Computed values

a-InGaZnO4 obtained at a quenching rate of 3 K ps⁻¹, O atom (bonded to 2 In and 1 Ga at 1.81 to 2.13 Å), non-defective cell, melt-quench realization 7
functional: DFT (r2SCAN)
remark: such values missed their lab check; a learned potential made the glass
quadrupole coupling C_Q of ¹⁷O: 4.73 MHz
field-gradient asymmetry η: 0.48